First-principles data

HSE06 predicts that a pair made of N replacing O and Al replacing Hf in ordered Hf0.5Zr0.5O2 [Pc, No. 7] (ordered phase of the alloy, minimum-energy defect configuration at each q) (remark: not checked against measurements) has a transition level above valence band (+3/+1) of 2.11 eV, a pressure coefficient of the transition level's height above the valence band (+3/+1) of -3 meV/GPa and a pressure coefficient of the transition level's depth below the conduction band (+3/+1) of 14 meV/GPa.
G0W0@r2SCAN + r2SCAN relaxation energies gives a Mo interstitial defect in ordered Sc0.125Al0.875N [Cm, No. 8] (atomically ordered alloy) (remark: a lower state may be missing; less sure for a partly filled d or f shell; the host's gap may be too narrow; not converged with the cell's size; not checked against measurements) a transition level above valence band (+1/0) of 4.24 eV.
G0W0@r2SCAN + r2SCAN+rVV10 relaxation energies predicts that Sn replacing B in h-boron nitride [P63/mmc, No. 194] (remark: the host's gap may be too narrow; not converged with the cell's size; not checked against measurements) has a transition level above valence band (+1/0) of 2.56 eV and a transition level above valence band (0/-1) of 2.99 eV.
HSE06 gives a Cl interstitial defect in anatase titania [I41/amd, No. 141] (remark: a lower state may be missing; the host's gap is unsure; this method missed its lab check) a transition level above valence band (+3/+1) of 1.98 eV, a transition level below conduction band (+3/+1) of 1.70 eV, a transition level above valence band (+1/-1) of 2.43 eV and a transition level below conduction band (+1/-1) of 1.26 eV.
PBEsol on r2SCAN geometries gives interstitial Ca in a-SiOₓ with stoichiometry parameter x = 1.5 (mean over the most stable site of each cell) (remark: not checked against measurements; the glass is a bond-switching model; charge or spin leaves the guest in some cells) a transition level above valence band (+1/0) of 1.46 eV.
r2SCAN gives a Mo interstitial defect in monoclinic hafnium dioxide [P21/c, No. 14] (net spin moment: 1 μB for charge -1, 0 μB for charge -2) (remark: this method missed its lab check) a transition level above valence band (-1/-2) of 4.47 eV and a transition level below conduction band (-1/-2) of 0.12 eV.
r2SCAN predicts that interstitial F next to interstitial O in diamond-cubic Ge [Fd-3m] (in its lowest form at each charge) (remark: one charge would lose its carrier to a band) has a transition level above valence band (+1/-1) of -0.01 eV, a pressure coefficient of the transition level's height above the valence band (+1/-1) of -28 meV/GPa and a pressure coefficient of the transition level's depth below the conduction band (+1/-1) of 75 meV/GPa.
HSE06 gives Zr on As's site in alpha-As2Te3 [C2/m] (on the 4i site with 6 Te neighbours at a mean 2.87 Å) (remark: spin-orbit coupling matters here, and is left out; less sure for a partly filled d or f shell; a charge may not be stable; this method missed its lab check) a transition level above valence band (+1/-3) of 0.68 eV and a transition level below conduction band (+1/-3) of 0.08 eV.
r2SCAN+rVV10 + spin-orbit coupling gives Ni on Mo's site in free-standing monolayer 2H-MoTe2 (remark: such values missed their lab check) a transition level above valence band (0/-1) of 0.66 eV, a transition level below conduction band (0/-1) of 0.38 eV, a transition level relative to the vacuum level (0/-1) of -4.29 eV, a transition level above valence band (-1/-2) of 1.35 eV, a transition level below conduction band (-1/-2) of -0.32 eV and a transition level relative to the vacuum level (-1/-2) of -3.59 eV.
HSE06 gives Au on Si's site in alpha-Si3N4 [P31c] (on the 6c site with 4 N neighbours at a mean 1.74 Å) (remark: spin-orbit coupling matters here, and is left out; less sure for a partly filled d or f shell; the host's gap may be too narrow) a transition level above valence band (-2/-3) of 3.57 eV and a transition level below conduction band (-2/-3) of 2.56 eV.
G0W0@r2SCAN + r2SCAN+rVV10 relaxation energies gives a B interstitial defect in hexagonal cadmium(II) sulfide (remark: a lower state may be missing; a doubtful quasiparticle; not converged with the cell's size; not checked against measurements) a transition level above valence band (+1/0) of 2.33 eV.
r2SCAN gives a pair made of N replacing O and N replacing O in β-gallia [C2/m, No. 12] (charge-state-specific ground-state geometry) (remark: its two charges lie on unlike sites or axes; not checked against measurements) a transition level above valence band (+2/0) of 0.99 eV, a pressure coefficient of the transition level's height above the valence band (+2/0) of -8 meV/GPa and a pressure coefficient of the transition level's depth below the conduction band (+2/0) of 54 meV/GPa.
HSE06 predicts that interstitial H inside the layer in free-standing monolayer 1T-PtSe2 (remark: such values missed their lab check) has a transition level above valence band (0/-1) of 1.37 eV, a transition level below conduction band (0/-1) of 0.61 eV and a transition level relative to the vacuum level (0/-1) of -4.76 eV.
r2SCAN gives N on O's site in amorphous Ga-Zn oxide (Ga:Zn = 2:1) (at an O site originally bonded to Ga at 1.87 Å, Ga at 1.90 Å, Ga at 1.94 Å) (remark: a learned potential made the glass; not checked against measurements, and a related check on crystals missed; one site in one model) a transition level above valence band (+1/-1) of 0.50 eV.
HSE06 predicts that As replacing Ba in tetragonal barium titanium oxide (remark: the perfect host is probably unstable at 0 K; the host's gap is unsure) has a transition level above valence band (+2/+1) of 0.69 eV and a transition level below conduction band (+2/+1) of 2.68 eV.
HSE06 gives 2V_S (adjacent, same sublayer) in free-standing monolayer 1T-SnS2 (remark: the same atoms are lower as another defect; such values missed their lab check) a transition level above valence band (+1/0) of 1.54 eV, a transition level below conduction band (+1/0) of 0.99 eV, a transition level relative to the vacuum level (+1/0) of -5.91 eV, a transition level above valence band (0/-1) of 2.55 eV, a transition level below conduction band (0/-1) of -0.02 eV and a transition level relative to the vacuum level (0/-1) of -4.89 eV.
G0W0@r2SCAN + r2SCAN relaxation energies predicts that Cu replacing Al in α-aluminium oxide [R-3c, No. 167] (remark: less sure for a partly filled d or f shell; the host's gap may be too narrow; not converged with the cell's size; not checked against measurements) has a transition level above valence band (-1/-2) of 6.22 eV.
HSE06 predicts that Sn on Te's site in alpha-TeO2 [P41212] (remark: the host's gap may be too narrow) has a transition level above valence band (0/-2) of 2.35 eV and a transition level below conduction band (0/-2) of 1.86 eV.
HSE06 gives a Cl interstitial defect in silicon carbodiimide nitride [Aea2, No. 41] (remark: a lower state may be missing; the host's gap may be too narrow; this method missed its lab check) a transition level above valence band (+1/0) of 1.21 eV, a transition level below conduction band (+1/0) of 4.60 eV, a transition level above valence band (0/-1) of 1.78 eV and a transition level below conduction band (0/-1) of 4.03 eV.
r2SCAN predicts that Mn replacing Mg in magnesia [Fm-3m, No. 225] (charge-state-specific ground-state geometry) (remark: not checked against measurements) has a transition level above valence band (+2/+1) of 1.42 eV, a pressure coefficient of the transition level's height above the valence band (+2/+1) of 1 meV/GPa and a pressure coefficient of the transition level's depth below the conduction band (+2/+1) of 60 meV/GPa.
DD-RSH-CAM gives C on N's site in GaAl7N8 [Cm] (an ordered alloy, on the 2a site with 3 Al + 1 Ga neighbours at a mean 1.91 Å) (remark: this method missed its lab check) a transition level above valence band (+1/0) of 1.19 eV, a transition level below conduction band (+1/0) of 4.80 eV, a transition level above valence band (0/-1) of 2.13 eV and a transition level below conduction band (0/-1) of 3.86 eV.
DD-r2SCAN gives a pair made of a Si vacancy and a Si vacancy in 4H-carborundum (hk configuration on Si sites, total magnetic moment 6 μ_B for q = -2 and 5 μ_B for q = -3, metastable configuration for q = -2 and -3) (remark: the same atoms are lower as another defect; the pair isn't bound at some charges) a transition level above valence band (-2/-3) of 2.84 eV and a transition level below conduction band (-2/-3) of 0.67 eV.
r2SCAN+rVV10 with HSE06 band edges gives a Mg interstitial defect in tungstenite (tungsten disulphide) [P63/mmc, No. 194] (remark: a lower state may be missing; may be too deep; a charge may not be stable; only probably shallow) a transition level above valence band (+1/0) of 1.46 eV and a transition level below conduction band (+1/0) of 0.12 eV.
DD-r2SCAN gives a pair made of an Al vacancy and Y replacing Al in wurtzite aluminium nitride (overall spin moment 2 μB when the defect charge is +1, 3 μB when it is 0, metastable arrangement when it is 0) (remark: the same atoms are lower as another defect) a transition level above valence band (+1/0) of 3.79 eV and a transition level below conduction band (+1/0) of 2.86 eV.
DD-RSH-CAM gives Ca replacing Sn in ordered inverse spinel dizinc stannate [P4122, No. 91] (remark: the carriers may be the host's own; a charge may not be stable; the host's gap may be too wide) a transition level above valence band (+2/+1) of 1.27 eV and a transition level below conduction band (+2/+1) of 3.51 eV.
r2SCAN gives nitrogen substituting for oxygen in amorphous indium zinc oxide with In:Zn = 1:1 (where the host O atom was bonded to Zn at 1.93, 1.95 and 2.18 Å and to In at 2.05 Å) (remark: a learned potential made the glass; not checked against measurements, and a related check on crystals missed; one site in one model; in a larger cell the conduction band may take its electrons) a transition level above valence band (+1/-1) of 0.59 eV.
DD-RSH-CAM gives C replacing Al in CuAu-I Ga0.5Al0.5As (atomically ordered alloy) (remark: this method missed its lab check) a transition level above valence band (+1/0) of 1.35 eV, a transition level below conduction band (+1/0) of 0.68 eV, a transition level above valence band (0/-1) of 1.62 eV and a transition level below conduction band (0/-1) of 0.42 eV.
HSE06 predicts that interstitial W in wurtzite InN [P63mc] (remark: an unsure finite-size correction; a lower state may be missing; spin-orbit coupling matters here, and is left out; a less sure level; may be too deep; less sure for a partly filled d or f shell; the guest may have taken a host atom's site; this method missed its lab check) has a transition level above valence band (+6/+5) of 0.48 eV and a transition level below conduction band (+6/+5) of 0.19 eV.
HSE06 gives a pair made of Li replacing Ga and F replacing N in wurtzite gallium(III) nitride (charge-state-specific ground-state geometry) (remark: not checked against measurements) a transition level above valence band (+1/0) of 0.33 eV, a pressure coefficient of the transition level's height above the valence band (+1/0) of -12 meV/GPa and a pressure coefficient of the transition level's depth below the conduction band (+1/0) of 50 meV/GPa.
DD-r2SCAN gives Cl on O's site next to a vacancy of O in monoclinic ZrO2 [P21/c] (in its lowest form at each charge) (remark: its two charges lie on unlike sites or axes; not checked against measurements) a transition level above valence band (+2/+1) of 4.65 eV, a pressure coefficient of the transition level's height above the valence band (+2/+1) of 69 meV/GPa and a pressure coefficient of the transition level's depth below the conduction band (+2/+1) of -68 meV/GPa.
DD-RSH-CAM gives Pd replacing Sn in tetragonal rutile stannic oxide (remark: less sure for a partly filled d or f shell; the carriers may be the host's own; a charge may not be stable; the host's gap may be too wide) a transition level above valence band (+2/+1) of 1.07 eV and a transition level below conduction band (+2/+1) of 3.08 eV.
DD-RSH-CAM + a hydrogenic model with r2SCAN's band mass predicts that interstitial Si in cubic SrTiO3 [Pm-3m] (remark: a lower state may be missing; this method missed its lab check) has a transition level above valence band (+1/0) of 4.27 eV and a transition level below conduction band (+1/0) of 0.00 eV.